Q: What does PBEsol give for Ag5Pd5Sn2 [Pmmm] (Pmmm order with 33% unlike pairs)?
A: The average DOS within approximately ±0.4 eV of the Fermi level is 0.356 states/eV per atom and the total energy with respect to the Pmmm configuration with 67% unlike-atom pairs is 18.31 meV atom⁻¹.

Task: estimate the GFN1-xTB (tight binding) result for NbPt3S8 [P-3m1] (+1.2% biaxial strain in the (0001) plane) (remark: doubtful: it relaxed to a cell whose proportions differ from the given one's by over 8%).
Answer: average DOS within approximately ±0.4 eV of the Fermi level 0.610 states/eV per atom, strain-induced change in total energy 1.311 meV atom⁻¹ and half-trace of the in-plane stress tensor (compression negative) 1.018 GPa

Task: estimate the rev-vdW-DF2 result for Mo3ReS6Te2 [Cm].
Answer: average DOS within approximately ±0.4 eV of the Fermi level 0.256 states/eV per atom

Q: What does r²SCAN give for Ta3Mn8Cd [P3m1] (remark: doubtful)?
A: The average DOS within approximately ±0.4 eV of the Fermi level is 0.896 states/eV per atom, the spin polarisation of the electronic states near the Fermi level is 23.67 % and the highest spin moment of any atom is 2.413 Bohr magnetons.

Q: What does MS-B86bl give for Hf2Nb3WN6 [Amm2]?
A: The average DOS within approximately ±0.4 eV of the Fermi level is 0.303 states/eV per atom.

Q: What does optB86b-vdW give for MgNi2Ga [Fm-3m]?
A: The average DOS within approximately ±0.4 eV of the Fermi level is 0.568 states/eV per atom.

Task: estimate the PBEsol result for AgRu2Al3In [Amm2].
Answer: average DOS within approximately ±0.4 eV of the Fermi level 0.425 states/eV per atom

Task: estimate the LDA result for Al3Sb2As [Cmcm] (+2.4% uniaxial strain along [001]).
Answer: average DOS within approximately ±0.4 eV of the Fermi level 0.383 states/eV per atom

Q: What does rMS-RPBEl give for Mg4Hf4Cu3AgAu4 [P-43m] (on the lattice of Mg4Hf4Cu3AgZn4) (remark: doubtful)?
A: The average DOS within approximately ±0.4 eV of the Fermi level is 0.430 states/eV per atom.

Task: estimate the HSE06 result for CrMoP2 [P-3m1].
Answer: average DOS within approximately ±0.4 eV of the Fermi level 0.318 states/eV per atom

Task: estimate the r²SCAN result for YHfZr6Cu4 [I4mm].
Answer: average DOS within approximately ±0.4 eV of the Fermi level 0.661 states/eV per atom

Task: estimate the r²SCAN result for Ba4Cu2Au [P1] (Cm order).
Answer: average DOS within approximately ±0.4 eV of the Fermi level 0.801 states/eV per atom and relative energy E_rel (reference: C2/m ordering) -15.42 meV atom⁻¹

Task: estimate the HISS result for HgSnBi2 [P4/mmm].
Answer: average DOS within approximately ±0.4 eV of the Fermi level 0.428 states/eV per atom

Q: What does r²SCAN give for Nb12InAl3 [Pmmm]?
A: The average DOS within approximately ±0.4 eV of the Fermi level is 1.128 states/eV per atom.

Q: What does r²SCAN give for Ti3TaAl2N2 [P-3m1] (-1.5% uniaxial strain along [11-20], other dimensions held)?
A: The average DOS within approximately ±0.4 eV of the Fermi level is 0.359 states/eV per atom, the strain-induced change in total energy is 3.514 meV atom⁻¹ and the σ (uniaxial, tension positive) is -5.507 GPa.

Q: What does LDA give for AuSnBi [Fddd]?
A: The average DOS within approximately ±0.4 eV of the Fermi level is 0.400 states/eV per atom.